1. Cu$_2$Mg$_2$La in #139: optB88-vdW density of states within about 0.2 eV of the Fermi level 0.660 states/eV per atom
2. PbTe3 in P4/mmm: MS-PBEl (remark: doubtful: the k-mesh, or the interpolation on it, may be too coarse) density of states within about 0.2 eV of the Fermi level 0.414 states/eV per atom, mean Fermi velocity 11.12 10⁵ m/s
3. PbGa$_2$PdCa in #107: SOGGA11 (remark: doubtful: it relaxed to a cell whose proportions differ from the given one's by over 8%) density of states within about 0.2 eV of the Fermi level 0.381 states/eV per atom
4. InCuZr in #194: MS0 density of states within about 0.2 eV of the Fermi level 0.280 states/eV per atom
5. δ1-MoN: HSE06 density of states within about 0.2 eV of the Fermi level 0.439 states/eV per atom, mean Fermi velocity 7.770 10⁵ m/s
6. In$_3$Rh$_2$ in #164: LDA density of states within about 0.2 eV of the Fermi level 0.628 states/eV per atom
7. ScHfIrCu in F-43m: PBEsol density of states within about 0.2 eV of the Fermi level 0.686 states/eV per atom, mean Fermi velocity 4.009 10⁵ m/s, shear modulus (Hill average) 51.42 GPa, Young's modulus (Hill average) 139.3 GPa, elastic constant C11 203.8 GPa, elastic constant C12 138.5 GPa
8. ZrSc$_3$O in #221: OFR2 density of states within about 0.2 eV of the Fermi level 1.423 states/eV per atom
9. AuPd$_2$RhMg$_4$ in #166, +2% uniaxial deformation along [0001], cell otherwise fixed: HISS+SOC density of states within about 0.2 eV of the Fermi level 0.348 states/eV per atom, energy relative to the unstrained cell 3.599 meV/atom, uniaxial stress, positive in tension 3.491 GPa
10. GaNb$_2$C in #160: WC density of states within about 0.2 eV of the Fermi level 0.390 states/eV per atom, mean Fermi velocity 4.802 10⁵ m/s
11. AgAuYIn in #216: mBEEF density of states within about 0.2 eV of the Fermi level 0.349 states/eV per atom
12. ordered Sn$_{0.5}$Ge$_{0.2}$Si$_{0.3}$ in #44, biaxially strained by -1.6% in the (100) plane: OFR2 density of states within about 0.2 eV of the Fermi level 0.100 states/eV per atom
13. HgMg$_2$O$_3$ in #139: LDA density of states within about 0.2 eV of the Fermi level 0.055 states/eV per atom
14. CuMoTiHf in #99, with the lattice vectors of HfTiMoPd: LDA density of states within about 0.2 eV of the Fermi level 0.961 states/eV per atom, mean Fermi velocity 3.375 10⁵ m/s
15. InZnAgLi in #216: HSE06 density of states within about 0.2 eV of the Fermi level 0.218 states/eV per atom, mean Fermi velocity 14.46 10⁵ m/s, shear modulus (Hill average) 18.67 GPa, Young's modulus (Hill average) 50.57 GPa, elastic constant C11 61.51 GPa, elastic constant C12 55.97 GPa
16. C$_2$Si$_3$ in #44: HSE06 density of states within about 0.2 eV of the Fermi level 0.244 states/eV per atom
17. HfZr4 in Immm, +1% biaxial strain in the (010) plane: r²SCAN density of states within about 0.2 eV of the Fermi level 0.822 states/eV per atom, energy relative to the unstrained cell 2.931 meV/atom, mean in-plane stress, positive in tension 2.014 GPa
18. ordered ScMg$_{0.5}$Zn$_{0.5}$ in #123, with the lattice vectors of Sc$_2$AgZn: WC density of states within about 0.2 eV of the Fermi level 1.088 states/eV per atom, mean Fermi velocity 2.189 10⁵ m/s
19. La2Ni2I in P-6m2: HISS density of states within about 0.2 eV of the Fermi level 0.494 states/eV per atom
20. Pd$_2$LaSr in #123: HSE06 density of states within about 0.2 eV of the Fermi level 0.558 states/eV per atom
21. TiNbSi in #139: WC density of states within about 0.2 eV of the Fermi level 0.686 states/eV per atom
22. Ir3Zn in Cmmm: rVV10 density of states within about 0.2 eV of the Fermi level 0.942 states/eV per atom, mean Fermi velocity 4.259 10⁵ m/s
23. Zn$_3$La$_2$Ba in #123: r²SCAN density of states within about 0.2 eV of the Fermi level 0.791 states/eV per atom, Drude plasma energy (mean over directions) 3.793 eV, Drude plasma energy (in the basal plane) 3.901 eV, Drude plasma energy (along c) 3.567 eV, resistivity times mean free path, ρλ (mean over directions) 19.36 10⁻¹⁶ Ω m², resistivity times mean free path, ρλ (in the basal plane) 17.32 10⁻¹⁶ Ω m²
24. LaAgSb2 in P4/nmm: HSE06 density of states within about 0.2 eV of the Fermi level 0.155 states/eV per atom
25. NbRuNiAl in I-4m2, at 6 GPa: LDA density of states within about 0.2 eV of the Fermi level 0.652 states/eV per atom, mean Fermi velocity 2.428 10⁵ m/s
26. rhombohedral MoB$_2$, at 5 GPa: optB86b-vdW density of states within about 0.2 eV of the Fermi level 0.311 states/eV per atom
27. MoAu in Pmmn, on the lattice of TaAu: r²SCAN density of states within about 0.2 eV of the Fermi level 0.763 states/eV per atom, Drude plasma energy (mean over directions) 4.941 eV, resistivity times mean free path, ρλ (mean over directions) 10.10 10⁻¹⁶ Ω m²
28. CoSn2 in Fm-3m: WC density of states within about 0.2 eV of the Fermi level 0.576 states/eV per atom, mean Fermi velocity 5.662 10⁵ m/s
29. Pt$_5$TiP in #123, +2.25% shear, axes [110] and [001]: LDA density of states within about 0.2 eV of the Fermi level 0.612 states/eV per atom, energy relative to the unstrained cell 1.631 meV/atom, shear stress 1.579 GPa
30. ZrNbFe2 in P4/mmm: HSE06 density of states within about 0.2 eV of the Fermi level 0.635 states/eV per atom, spin polarisation near the Fermi level -24.59 %, largest spin moment on one atom 2.981 μB
31. SnIr$_2$MnSc$_2$ in #164: AM05 density of states within about 0.2 eV of the Fermi level 0.641 states/eV per atom, spin polarisation near the Fermi level -19.49 %, largest spin moment on one atom 3.577 μB
32. SrAg2P in I-4m2: LDA density of states within about 0.2 eV of the Fermi level 0.556 states/eV per atom, mean Fermi velocity 3.678 10⁵ m/s